Calculations on F on O's site in HfO2 (space group Pca21) (on the O site with 3 Hf neighbours at a mean 2.10 Å, net spin 0 μB at charge +1 and 1 μB at charge 0) with r2SCAN meta-GGA (remark: one charge is never the lowest (negative U); such values missed their lab check) yield a Franck–Condon shift d_FC in charge state +1, from the geometry of charge state 0 of 1.11 eV, a dimensionless Huang–Rhys coupling constant S for the defect relaxing in charge state +1 from its charge 0 geometry of 30, a ħω_eff, charge state q = +1, along the +1/0 configuration coordinate of 31 meV, a ħω_eff, charge state q = 0, along the +1/0 configuration coordinate of 26 meV and an emission bandwidth at 0 K for hole capture by a center of charge 0 of 0.55 eV.